Simulation summary

1. a Ge dangling bond (backed by two Si and one Ge) near the interface of SiO2 on relaxed Si0.5Ge0.5(001), 1.4 Å into the Si0.5Ge0.5 from interface 1, total charge 0, reaction: Ge-Cl + H2O → Ge-OH + HCl: HISS + transition-state theory with a kT/h prefactor (remark: one path at one site in one model; more than one step, with one saddle converged; not checked against measurements) log₁₀ of the forward reaction rate (s⁻¹) including zero-point energy at 125 °C 3.6, log₁₀ of the forward reaction rate (s⁻¹) including zero-point energy at 400 °C 7.6
2. single interstitial Au atom in a-Ir$_{45}$Ta$_{55}$, relaxed from the largest voids, mean over sites: r²SCAN (remark: this method missed its lab check; a learned potential made the glass; single hops understate the barrier to diffusion) migration barrier of the lowest-energy single hop, relative to its starting site 1.75 eV
3. NO on Me-amd-precovered Ru(0001) (3.1 Me-amd/nm²), 1.59 nm² cell, Me-amd: N,N'-dimethylacetamidinate: optB88-vdW//rev-vdW-DF2 (remark: the same calculation in rev-vdW-DF2 missed its lab check on clean surfaces; the layer rearranges into a higher form than its reference, and a lower one may exist; the clean surface's cell may differ in width) adsorption energy penalty vs. the clean surface (positive = weaker binding) -0.17 eV
4. a-Ga-Zn-O (cation ratio Ga:Zn = 2:1), O atom (of a hydroxyl; neighbours Ga at 1.89 Å (which has 5 O); H at 0.963 Å; 0.96 Å from the defect) at interstitial H (charge -1; as a hydroxyl; nearest metals Ga at 2.4 Å, Zn at 2.7 Å, Ga at 2.8 Å, Ga at 3.0 Å and Ga at 3.0 Å): HSE06 ΔSCF on r2SCAN geometries (remark: a learned potential made the glass; metals trap two of the electrons; without the cell's charged background, about 0.2 eV higher per unit of positive charge) O 1s core-level shift (CLS) from the mean O binding energy in the pristine film 0.19 eV